Computed values

Formula; Symmetry; System; Theory; Remark; Result
WPN3; No. 38; biaxially strained by +1% in the (010) plane; PET-OMAD-S (machine-learned potential); -; "strain energy per atom 3.581 meV atom⁻¹; mean in-plane normal stress in the tension-positive convention 4.257 GPa"
InAl2Bi3; P3m1; -; r2SCAN+rVV10; -; average volume per atom 26.1 A^3/atom
AlVO4; Cmmm; -; HSEsol; -; computed band-gap energy 1.47 eV
AlMnKF6; No. 74; -; r²SCAN; -; largest atomic spin magnetic moment 4.630 Bohr magnetons
AlGa4InN6; No. 156; -; GFN1-xTB (tight binding); -; bulk modulus B0 94 GPa
Ga2CS; No. 156; -; PET-OMAD-S (machine-learned potential); without LO-TO splitting; highest Γ-point phonon frequency 615 1/cm
ordered IrGe0.4Si0.6; No. 123; -; PBEsol; -; "density 14.46 g/cm³; avg. NN distance rNN 2.572 Å; a-axis length 2.853 Å; lattice parameter c 16.80 Å; mean first-shell distance ⟨R⟩ for the Ir site 2.745 Å"
half-Heusler NiLuSb; -; -; PET-OMat-S+D3(BJ) (machine-learned potential); -; "polycrystalline shear modulus in the Voigt-Reuss-Hill approximation 71.32 GPa; Young's modulus (Voigt–Reuss–Hill average) 174.1 GPa; elastic stiffness constant C11 215.1 GPa; elastic stiffness constant C12 47.96 GPa; elastic stiffness constant C44 64.15 GPa; ν (Hill average) 0.220"
Au3Zn2; R-3m; -; PET-MAD-S 1.6 (machine-learned potential); -; "elastic stiffness constant C44 17.70 GPa; ν (Hill average) 0.426; vL (polycrystal) 2.947 km s⁻¹; transverse elastic wave velocity in the polycrystal 1.057 km s⁻¹; ΘD (elastic) 140.5 K"
ordered CoNiSi0.5Ge1.5; No. 6; in the unit cell of Pd2Ni2SiGe3; PBEsol; -; computed band-gap energy 0.00 eV
BeInN; No. 14; -; PET-MAD-S 1.6 (machine-learned potential); -; average volume per atom 13.7 A^3/atom
ordered Hf0.5Ti0.5SnO4; No. 12; -; WC; -; hole conductivity effective mass (directional harmonic mean) 1.704 m₀